At the PET-OMat-S (machine-learned potential) level, Nb2CuAl in Pmmm (+1% biaxial strain in the (001) plane, other dimensions held) shows a ΔE vs. the undeformed cell of 3.348 meV/atom and a mean in-plane stress σ∥ (positive = tensile) of 3.157 GPa.